the reaction Si2H6* + F* → SiH3SiH2* + HF* on Mo(110) precovered with 10.7 F per nm² (simulation cell of 1.12 nm² in the surface plane) was studied in harmonic transition-state theory on r2SCAN+rVV10//rev-vdW-DF2 (remark: the same calculation in rev-vdW-DF2 missed its lab check on clean surfaces' barriers; an adsorbed state may be short-lived; the layer rearranges into a higher form than its reference, and a lower one may exist; the layer has a lower arrangement that the search missed), where its log10 of the reverse rate constant in s⁻¹ at 300 °C, per site at unit coverages equals -2.3.
Within harmonic transition-state theory on RPBE//rev-vdW-DF2, the reaction RuCp2* → Ru(Cp)* + (Cp)* on Ru(0001) (remark: the saddle is mainly another motion than the bond's breaking) is found to have a log10 of the reverse rate constant in s⁻¹ at 300 °C, per site at unit coverages of -14.3 and a log10 of the reactive sticking coefficient at 300 °C of -18.1.
the RhH(PF3)2* + H* → Rh(PF3)2* + H2* step on the (111) surface of Rh was studied in harmonic transition-state theory on rev-vdW-DF2 (remark: this method missed its lab check on barriers; the barrier may be far too high, as the path may not begin at the reactant's lowest pose; no saddle was found on the path), where its log10 of the reverse rate constant in s⁻¹ at 300 °C, per site at unit coverages equals 12.3.
Within harmonic transition-state theory on optB88-vdW//rev-vdW-DF2, cyclo[CH(SiCl3)CHCHCHCH]* → cyclo[CH(SiCl2)CHCHCHCH]* + Cl* on Si-terminated tetragonal MoSi2(112) (remark: the same calculation in rev-vdW-DF2 missed its lab check on barriers; the surface itself rearranges) is found to have a log10 of the reverse rate constant in s⁻¹ at 300 °C, per site at unit coverages of -7.1.
the reaction CN* → C* + N* on Si/Ti-terminated C54-TiSi2(131) (axes a < b < c) was studied in harmonic transition-state theory on rev-vdW-DF2 (remark: this method missed its lab check on barriers; the surface itself rearranges), where its log10 of the reverse rate constant in s⁻¹ at 300 °C, per site at unit coverages equals -3.7.